SrV$_{4}$O$_{8}$ (C2/m) by r2SCAN+U → net magnetization 0.46 Bohr magnetons per atom